Simulation summary

With optB88-vdW//rev-vdW-DF2, we obtain for the reaction Ru(acac)3(g) + SiH3N(CH3)2(g) → RuSi(s) + 6/5 CH2CCCCH2(g) + CH3NCH2(g) + 3 CH3CHO(g) + 3 CO(g) + 41/10 H2(g) (acac: acetylacetonate) (remark: this method missed its lab check, putting depositions too far uphill) a reaction energy (electronic) of 10.09 eV, a Gibbs reaction energy at 200 °C, all gases at 1 bar each of 1.24 eV, a Gibbs reaction energy at 300 °C, all gases at 1 bar each of -0.33 eV and a Gibbs reaction energy at 400 °C, all gases at 1 bar each of -1.90 eV.
With rev-vdW-DF2, we obtain for the reaction 3 IrCl(CO)3(g) + 13/2 SiH3N(CH3)2(g) → Ir3Si5(s) + 13/2 CH3NCH2(g) + 3/2 SiCl2(g) + 9 CO(g) + 13 H2(g) (remark: this method missed its lab check, putting depositions too far uphill) a reaction energy (electronic) of 9.35 eV, a Gibbs reaction energy at 200 °C, all gases at 1 bar each of -5.01 eV, a Gibbs reaction energy at 300 °C, all gases at 1 bar each of -7.58 eV and a Gibbs reaction energy at 400 °C, all gases at 1 bar each of -10.15 eV.
With rev-vdW-DF2, we obtain for MoCl4(g) + 2 CH3CH(CH3)OH(g) → Mo(s) + 2 CH3C(CH3)O(g) + 4 HCl(g) (remark: this method missed its lab check, putting depositions too far uphill) a reaction energy (electronic) of 1.93 eV, a Gibbs reaction energy at 200 °C, all gases at 1 bar each of -0.52 eV, a Gibbs reaction energy at 300 °C, all gases at 1 bar each of -0.94 eV and a Gibbs reaction energy at 400 °C, all gases at 1 bar each of -1.35 eV.
With r²SCAN+rVV10//rev-vdW-DF2, we obtain for the reaction Cu(dmap)2(g) → Cu(s) + 3 C(s) + CO2(g) + N2(g) + 6 CH4(g) (dmap: 1-dimethylamino-2-propoxide) (remark: this method missed its lab check, putting depositions too far uphill) a reaction energy (electronic) of -3.74 eV, a Gibbs reaction energy at 200 °C, all gases at 1 bar each of -9.24 eV, a Gibbs reaction energy at 300 °C, all gases at 1 bar each of -10.25 eV and a Gibbs reaction energy at 400 °C, all gases at 1 bar each of -11.26 eV.
With r²SCAN+rVV10//rev-vdW-DF2, we obtain for the reaction Pt(MeCp)(CH3)3(g) + 1/2 Si2H6(g) → PtSi(s) + cyclo[C(CH2)CHCHCHCH](g) + 3/2 C2H4(g) + 7/2 H2(g) (remark: this method missed its lab check, putting depositions too far uphill) a reaction energy (electronic) of 0.36 eV, a Gibbs reaction energy at 200 °C, all gases at 1 bar each of -2.78 eV, a Gibbs reaction energy at 300 °C, all gases at 1 bar each of -3.31 eV and a Gibbs reaction energy at 400 °C, all gases at 1 bar each of -3.86 eV.
With optB88-vdW//rev-vdW-DF2, we obtain for the reaction Ti(N(CH3)2)2Cl2(g) + 7 AlH3(N(CH3)3)(g) → Al3Ti(s) + 2 AlH2(N(CH3)2)(g) + 2 AlH2Cl(g) + 7 N(CH3)3(g) + 13/2 H2(g) (remark: this method missed its lab check, putting depositions too far uphill) a reaction energy (electronic) of 3.75 eV, a Gibbs reaction energy at 200 °C, all gases at 1 bar each of -2.57 eV, a Gibbs reaction energy at 300 °C, all gases at 1 bar each of -3.77 eV and a Gibbs reaction energy at 400 °C, all gases at 1 bar each of -4.96 eV.
Calculations on the reaction 3 Ir(CH2CHCH2)3(g) + SiH2Cl2(g) → Ir3Si(s) + 9/2 CH3CHCH2(g) + 9/2 CH2CCH2(g) + 2 HCl(g) with rev-vdW-DF2 (remark: this method missed its lab check, putting depositions too far uphill) yield a reaction energy (electronic) of 1.60 eV, a Gibbs reaction energy at 200 °C, all gases at 1 bar each of -4.84 eV, a Gibbs reaction energy at 300 °C, all gases at 1 bar each of -6.07 eV and a Gibbs reaction energy at 400 °C, all gases at 1 bar each of -7.28 eV.
With optB88-vdW//rev-vdW-DF2, we obtain for the reaction Ir(CH2CHCHCH2)Cp(g) + 18 HCOOH(g) → Ir(s) + 27 CO(g) + 29/2 H2(g) + 9 H2O(g) (remark: this method missed its lab check, putting depositions too far uphill) a reaction energy (electronic) of 25.35 eV, a Gibbs reaction energy at 200 °C, all gases at 1 bar each of -0.41 eV, a Gibbs reaction energy at 300 °C, all gases at 1 bar each of -4.86 eV and a Gibbs reaction energy at 400 °C, all gases at 1 bar each of -9.32 eV.
With r²SCAN+rVV10//rev-vdW-DF2, we obtain for the reaction RuCl2(CO)3(g) + 3/2 O2(g) → Ru(s) + 3 CO2(g) + Cl2(g) (remark: this method missed its lab check, putting depositions too far uphill) a reaction energy (electronic) of -5.34 eV, a Gibbs reaction energy at 200 °C, all gases at 1 bar each of -5.91 eV, a Gibbs reaction energy at 300 °C, all gases at 1 bar each of -6.03 eV and a Gibbs reaction energy at 400 °C, all gases at 1 bar each of -6.15 eV.
With RPBE//rev-vdW-DF2, we obtain for the reaction Ru(EtCp)(dmpd)(g) → Ru(s) + 9 C(s) + 5 CH4(g) (dmpd: 2,4-dimethylpentadienyl) (remark: this method missed its lab check, putting depositions too far uphill) a reaction energy (electronic) of -4.61 eV, a Gibbs reaction energy at 200 °C, all gases at 1 bar each of -7.27 eV, a Gibbs reaction energy at 300 °C, all gases at 1 bar each of -7.76 eV and a Gibbs reaction energy at 400 °C, all gases at 1 bar each of -8.23 eV.
With optB88-vdW//rev-vdW-DF2, we obtain for the reaction ScCp2Cl(g) + 2 [Al(N(CH3)2)3]2(g) → Al3Sc(s) + AlCl(g) + 12 CH3NCH2(g) + 5 C2H2(g) + 6 H2(g) (remark: this method missed its lab check, putting depositions too far uphill) a reaction energy (electronic) of 35.07 eV, a Gibbs reaction energy at 200 °C, all gases at 1 bar each of 16.37 eV, a Gibbs reaction energy at 300 °C, all gases at 1 bar each of 13.05 eV and a Gibbs reaction energy at 400 °C, all gases at 1 bar each of 9.71 eV.
Calculations on the reaction Ru(CO)5(g) + 6 AlH3(N(CH3)3)(g) → RuAl6(s) + 6 N(CH3)3(g) + 5 CO(g) + 9 H2(g) with r²SCAN+rVV10//rev-vdW-DF2 (remark: this method missed its lab check, putting depositions too far uphill) yield a reaction energy (electronic) of 1.45 eV, a Gibbs reaction energy at 200 °C, all gases at 1 bar each of -6.87 eV, a Gibbs reaction energy at 300 °C, all gases at 1 bar each of -8.47 eV and a Gibbs reaction energy at 400 °C, all gases at 1 bar each of -10.08 eV.
Calculations on the reaction 8 Mo(s) + Zn(C2H5)2(g) → 4 Mo2C(s) + Zn(s) + 5 H2(g) with RPBE//rev-vdW-DF2 (remark: this method missed its lab check, putting depositions too far uphill) yield a reaction energy (electronic) of -0.22 eV, a Gibbs reaction energy at 200 °C, all gases at 1 bar each of -3.24 eV, a Gibbs reaction energy at 300 °C, all gases at 1 bar each of -3.64 eV and a Gibbs reaction energy at 400 °C, all gases at 1 bar each of -4.07 eV.
Calculations on the reaction 11/2 [Al(N(CH3)2)3]2(g) + 2 TaF5(g) → Ta2Al(s) + 10 Al(N(CH3)2)2F(g) + 13 CH3NCH2(g) + 13/2 H2(g) with rev-vdW-DF2 (remark: this method missed its lab check, putting depositions too far uphill) yield a reaction energy (electronic) of 25.76 eV, a Gibbs reaction energy at 200 °C, all gases at 1 bar each of 5.29 eV, a Gibbs reaction energy at 300 °C, all gases at 1 bar each of 1.57 eV and a Gibbs reaction energy at 400 °C, all gases at 1 bar each of -2.14 eV.
Calculations on the reaction 2 TiSi(s) + SiH2Cl2(g) → 3/2 TiSi2(s) + 1/2 TiCl4(g) + H2(g) with r²SCAN+rVV10//rev-vdW-DF2 (remark: this method missed its lab check, putting depositions too far uphill) yield a reaction energy (electronic) of -0.25 eV, a Gibbs reaction energy at 200 °C, all gases at 1 bar each of -0.52 eV, a Gibbs reaction energy at 300 °C, all gases at 1 bar each of -0.57 eV and a Gibbs reaction energy at 400 °C, all gases at 1 bar each of -0.62 eV.
Calculations on the reaction 3 MoCl5(g) + SiCl4(g) + 19/2 H2(g) → Mo3Si(s) + 19 HCl(g) with optB88-vdW//rev-vdW-DF2 (remark: this method missed its lab check, putting depositions too far uphill) yield a reaction energy (electronic) of 5.14 eV, a Gibbs reaction energy at 200 °C, all gases at 1 bar each of 1.34 eV, a Gibbs reaction energy at 300 °C, all gases at 1 bar each of 0.55 eV and a Gibbs reaction energy at 400 °C, all gases at 1 bar each of -0.24 eV.